First-principles data

Crystal  Space group  System  Method  Result
Pb3SSeTe  I4mm  -  PBEsol  lattice constant a 4.364 Å; unit cell dimension c 18.53 Å; mass per unit volume 8.095 g/cc; average distance from each atom to its closest neighbor 2.944 Å; shortest interatomic distance 2.863 Å
C15 HfNi2  #227  Au on the Ni site, 1 in every 16 substituted  PBE  lattice constant a 6.978 Å; average of the 6 shortest interatomic distances from the doping site 2.552 Å; change in average atomic volume 2.398 %